DFT results

When tetragonal Cu2SnO4 (space group I4_1/amd, #141) is calculated with r2SCAN+U, the magnetic moment is 0.00 μB/atom.
We ran r2SCAN+U on V6O11 (space group P-1) and found that its magnetic moment is 0.47 μB/atom.
We ran r2SCAN+rVV10 on Na4MgWO6 (space group Fdd2) and found that its magnetic moment is 0.00 μB/atom.
We ran r2SCAN on Sr2Y2CP2 (space group C2/m) (remark: the magnetic order is undecided) and found that its magnetic moment is 0.06 μB/atom.
When tetragonal Mo2CrSi2 (space group P4/mbm, #127) is calculated with r2SCAN, the magnetic moment is 0.00 μB/atom.
We ran PBEsol on rhombohedral Co3Ga2 (space group R-3m, #166) and found that its magnetic moment is 0.65 μB/atom.
We ran r2SCAN on monoclinic Na15BaIn4O9F11 (space group Cm, #8) and found that its magnetic moment is 0.00 μB/atom.
We ran r2SCAN+rVV10 on tetragonal Sn2GeO4 (space group I4/mcm, #140) and found that its magnetic moment is 0.00 μB/atom.
We ran r2SCAN on tetragonal La2TiAu4O2 (space group P4/mmm, #123) (remark: the magnetic order is undecided) and found that its magnetic moment is 0.00 μB/atom.
We ran r2SCAN on orthorhombic TaMnAl (space group Imma, #74) and found that its magnetic moment is 0.00 μB/atom.
We ran r2SCAN+U on monoclinic CsCuCoF6 (space group C2/c, #15) and found that its magnetic moment is 0.00 μB/atom.
When rhombohedral Ni4AlSi3 (space group R3, #146) is calculated with r2SCAN, the magnetic moment is 0.00 μB/atom.